DFT results

| crystal | symmetry | case | method | remark | result |
|---|---|---|---|---|---|
| BaF5ISn2 | Pmma | S substituting for F (S_{F}) (site 3 of 3), 1/20 substitution | DFT-PBEsol | - | energy of substitution 5.00 eV |
| Ga2Te3 | I41md | Si substituting for Ga (Si_{Ga}), 1/12 substitution | DFT (LDA) | doubtful: it includes the strain energy of another functional's geometry | energy of substitution 1.48 eV |
| Mg2Sr3 | P4/mmm | (110) face, 11.8 Å thick film | DFT-PBEsol | - | γ_surf 0.50 J/m² |
| V5W11 | P4/mmm | neutral W vacancy (Vac_{W}) (site 3 of 4), 32 atoms per supercell | DFT-r2SCAN | - | average displacement of first-nearest-neighbor atoms away from the defect site -0.068 angstrom; maximum change in position of a host atom 0.068 angstrom |
| Ni3RhSi2 | Pmc21 | (010) face, 13.8 Å thick film | DFT-HSE06 | doubtful | E_vac − EF 4.61 eV |
| Sb2SnZn | I-42d | vanadium substituting for Sn, 10% V doping | DFT-r2SCAN | doubtful: the moment doesn't fit the electron count, so bands are partly filled on this k-mesh | total spin magnetic moment of the cell 1.75 μB; maximum local spin moment 2.204 μB |
| IrMn2O4 | Cmmm | - | DFT-r2SCAN | - | near-Fermi-level density of states (DOS, window half-width ≈ 0.4 eV) 0.322 states/eV per atom; spin polarization P close to the Fermi level 74.79 %; maximum local spin moment 4.069 μB |
| MgPt5Al2 | I4/mmm | (100) surface, 4.0 Å film | DFT-PBEsol | - | near-Fermi-level density of states (DOS, window half-width ≈ 0.2 eV) 0.455 states/eV per atom |
| AuCsPRb | Ama2 | neutral Cs-on-Rb antisite (Cs_{Rb}), 32 atoms per supercell, pure elements as reference | PET-OMat-S+D3(BJ) (machine-learned potential) | - | energy of formation -0.02 eV |
| AgBrCl2ILiTl2 | Pmm2 | - | BEEF-vdW | - | mean atomic volume 32.5 Å³ per atom |
| Pt7Zn2 | P-31m | - | DFT-r2SCAN | - | C33 353.7 GPa; C44 54.89 GPa; νH 0.362; longitudinal wave velocity of the polycrystalline aggregate 4.260 km s⁻¹; transverse elastic wave velocity in the polycrystal 1.984 km s⁻¹; Debye temperature (elastic) 270.5 K |
| Ba4TeSeI2 | Cmmm | - | DFT (LDA) | - | near-Fermi-level density of states (DOS, window half-width ≈ 0.4 eV) 0.438 states/eV per atom |
| Ba2Ag | P31m | neutral Ba vacancy (4-fold site), 27-atom cell | DFT-PBEsol | - | near-Fermi-level density of states (DOS, window half-width ≈ 0.4 eV) 1.107 states/eV per atom |
| O2Sr | Cmcm | Rb substituting for Sr (Rb_{Sr}), 1/12 substitution | vdW-DF | - | total spin magnetic moment of the cell 0.967 μB; maximum local spin moment 0.243 μB |
| Ag2CrO2 | P-3m1 | - | DFT-HSE06 | - | near-Fermi-level density of states (DOS, window half-width ≈ 0.2 eV) 0.215 states/eV per atom; spin polarization P close to the Fermi level 75.22 %; maximum local spin moment 2.555 μB |
| CaMg4Pd2 | P42/mnm | (001) face, 4.4 Å thick film | r²SCAN+rVV10 | doubtful | near-Fermi-level density of states (DOS, window half-width ≈ 0.2 eV) 0.452 states/eV per atom |
| Magnéli phase Ti6O11 | P-1 | F substituting for O (site 1 of 11), 1 in 22 | DFT-PBEsol | - | near-Fermi-level density of states (DOS, window half-width ≈ 0.4 eV) 0.578 states/eV per atom; spin polarization P close to the Fermi level 13.12 %; total spin magnetic moment of the cell 1.907 μB; maximum local spin moment 0.317 μB |
| Ag2In2S3Te | C2 | - | DFT-r2SCAN | - | theoretical energy gap 0.73 eV |
| As3Ga6P2Sb | Pmm2 | neutral As self-interstitial (As_{i}), 24 atoms per supercell, pure elements as reference | DFT-PBEsol | - | energy of formation 2.65 eV |
| NbV3Mo2Si4 | Amm2 | - | DFT-r2SCAN | - | near-Fermi-level density of states (DOS, window half-width ≈ 0.4 eV) 0.706 states/eV per atom; mixing energy relative to Nb2MoSi2 and V2MoSi2 in the P4/mbm structure 18.42 meV/atom |
| Y2C3N6 | C2/m | Ru substituting for Y, 1 in 6 | DFT-r2SCAN | - | lattice parameter a 14.48 angstrom; unit cell dimension b 3.669 angstrom; c lattice constant 5.191 angstrom; relative variation of the volume per atom -2.723 % |
| InIr2O6 | P-31m | - | DFT-r2SCAN | - | near-Fermi-level density of states (DOS, window half-width ≈ 0.4 eV) 0.478 states/eV per atom; spin polarization P close to the Fermi level -45.04 %; maximum local spin moment 0.743 μB |
| Sr2UCuAgS5 | Cm | - | MACE-MPA-0 (machine-learned potential) | - | transverse elastic wave velocity in the polycrystal 2.036 km s⁻¹; Debye temperature (elastic) 237.0 K |
| CoV2 | I4/mcm | - | PBEsol+DMFT | - | largest local d moment surviving at long times in the paramagnet 0.234 μB; maximum short-time (τ = 0) d-shell moment 1.917 μB; quasi-particle mass in units of the bare band mass 1.320 |
| Cs2UO4 | I4/mmm | (100) surface, 4.4 Å film | DFT-HSE06 | - | ionisation energy 4.46 eV |
| GeRh4TiZn2 | P4/mmm | Si substituting for Ge (Si_{Ge}), 1/4 substitution | DFT-HSE06 | - | energy of substitution -0.62 eV |
| Cl6CrNaTl2 | P-3m1 | (11-20) face, 10.3 Å thick film | DFT-HSE06 | - | mean nearest-neighbour (NN) spacing 2.549 angstrom; vertical distance between the film's topmost and bottommost nuclei 10.24 angstrom; smallest interatomic separation 2.324 angstrom |
| PRhTa | Pnma | - | PET-MAD-S 1.6 (machine-learned potential) | - | formation energy from the elements -0.86 eV/atom |
| AlO4W | C2/m | Ge substituting for Al (Ge_{Al}), 1/6 substitution | DD-RSH-CAM | doubtful | theoretical maximum gap around the Fermi energy 1.781 eV |
| AuNaSe2 | P21/c | (010) face, 4.2 Å thick film | DFT-HSE06 | - | ionisation energy 5.34 eV |
| Pb3SbZr5 | P63/mcm | In substituting for Pb (In_{Pb}), 1/12 substitution | DFT-PBEsol | - | energy of substitution 0.04 eV |
| MgNZr6 | P-1 | neutral Zr vacancy (V_{Zr}) (14-fold site), 24 atoms per supercell | DFT-PBEsol | - | near-Fermi-level density of states (DOS, window half-width ≈ 0.4 eV) 0.993 states/eV per atom |